Q: What does r2SCAN on HSE06 geometries give for the Zn-Ge pair (ZnAl–GeAl) in α-Al₂O₃ (R-3c) (charge +1, spin 1/2, about C1 symmetry, nucleus: Al with 6 O at 1.85 to 1.95 Å, 1.86 Å from the atom with the most spin) (remark: the isotropic part lacks core polarization)?
A: The isotropic ²⁷Al HFCC is -9.58 MHz and the b(²⁷Al) = (A∥ − A_iso)/2 is -0.39 MHz.

Task: estimate the r2SCAN with semicore states result for an O atom (bonded to 2 In and 1 Ga at 1.88 to 2.13 Å) in a-In-Ga-O (cation ratio In:Ga = 2:1) (defect-free, melt-quenched sample 8) (remark: such values missed their lab check; a learned potential made the glass).
Answer: ¹⁷O quadrupole coupling C_Q (eQV_zz/h) -3.44 MHz

Q: What does HSE06//r2SCAN+rVV10 give for initially bare rutile GeO2(110), after replacing 1.9 O per nm² by 2 Cl each (1.07 nm² cell) (remark: sensitive to the slab's thickness)?
A: The surface-modification-induced change in vacuum level relative to the electrostatic potential at the slab center is 0.04 eV.

Task: estimate the HSE06 result for a Si-on-La substitution (SiLa) in A-La₂O₃ (spin state with total moment 1 μB for defect charge 0 and 0 μB for defect charge -1, metastable form of the defect at charge 0) (remark: one charge is never the lowest (negative U)).
Answer: configuration coordinate displacement ΔQ for the 0/-1 transition 3.06 amu^½ Å and maximum ionic displacement between the 0 and -1 charge states 0.30 Å

Q: What does DLPNO-CCSD(T)/CBS//B3LYP-D4 plus ωB97M-V/SMD solvation give for the aqueous cleavage of the Si-N bond of SiCl(OH)2-NHSiH3 (a cluster model of nitride with leftover Cl) by F⁻ (3 further explicit waters, etchant at 1 mol/L, associative path) (remark: this method missed its lab check)?
A: The ΔG of the product complex vs. separated reactants (25 °C) is -34.7 kJ/mol.

Task: estimate the TASK on r2SCAN geometries result for ZnTe (F-43m) with Br on 1.56% of the Te sites (2.8×10²⁰ cm⁻³) (periodic array of neutral dopants, at the undoped r2SCAN+rVV10 lattice, no spin-orbit coupling) (remark: not checked against measurements).
Answer: Fermi level position above the conduction band edge of the undoped host in the rigid-band approximation (RBA) at the same electron count 0.389 eV and density of states at EF with the host bands unperturbed and EF shifted to give the same electron concentration 2.8e+21 per eV per cm³

Task: estimate the r2SCAN result for a free-standing 3.06 nm thick (11-20) film of WC (P-6m2) (21 atomic layers) (remark: not checked against measurements; magnetic here, unlike the bulk, perhaps spuriously).
Answer: E − E_bulk per atom at 0 K 0.171 eV/atom and energy relative to bulk, normalised to the nominal surface area (T = 0 K) 4.00 J/m²

Task: estimate the r2SCAN+rVV10 result for the ligand transfer F* + SnCl4 → Cl* + SnFCl3, which hands Cl to a top In atom (originally bonded to 3 O and 3 F) on fluorinated bixbyite In2O3(111), with 3.4 F per nm² (1.78 nm² cell).
Answer: ΔZPE‡ (separated reactants → TS) 0.04 eV and zero-point energy correction to the reaction energy, from separated reactants to separated products 0.01 eV

Q: What does r2SCAN give for a Zn atom (bonded to 4 O; 3.73 Å from the defect) at interstitial H (charge -1; as a hydroxyl; nearest metals Ga at 2.3 Å, Ga at 2.4 Å, In at 2.8 Å, In at 2.8 Å and Zn at 2.9 Å) in amorphous indium gallium zinc oxide with an atomic ratio of In:Ga:Zn = 1:1:2 (remark: not checked against measurements; a learned potential made the glass; it may ionize in a larger cell; metals trap two of the electrons, and in HSE06 such forms are almost never as stable as charge +1; includes a lasting rearrangement of the glass; without the cell's charged background, about 0.2 eV higher per unit of positive charge; with the core hole its sign may differ)?
A: The initial-state ΔBE(Zn 1s) vs. the Zn mean in the defect-free film is 0.31 eV and the initial-state Zn 1s core-level binding energy shift relative to the same atom in the defect-free structure is 0.34 eV.

Task: estimate the r2SCAN result for an N vacancy near the Si₃N₄/polar-GaN interfaces (1.8 Å inside the a-Si₃N₄ layer, measured from interface 2 with the N-face (000-1) of GaN, site bonded to 3 Si atoms) (remark: one site in one model; the glass itself may hold the carrier; the same calculation in HSE06 missed its lab check).
Answer: +3/+2 trap level above the GaN valence band edge 0.42 eV

Task: estimate the PBE0-D3(BJ)/SMD//B3LYP-D4 result for the aqueous cleavage of the B-O bond of B(OH)F-OSi(OH)3 (a cluster model of borosilicate glass) by HF with H3PO4 (3 further explicit waters, etchant at 1 mol/L, its parts already together, a second alternative to the lowest path found, associative path) (remark: this method missed its lab check).
Answer: Gibbs free energy barrier at 25 °C (largest rise from the reactants or any preceding minimum) 56.0 kJ/mol

Q: What does PBEsol give for TaAl₃ (I4/mmm) (D0₂₂, uniaxial tension along [100], other stresses relaxed) (remark: past the first instability in r2SCAN)?
A: The σ_true (tension, ε = 13.8%) is 20.6 GPa, the σ_true (tension, ε = 14.4%) is 20.4 GPa and the σ_true (tension, ε = 15%) is 19.3 GPa.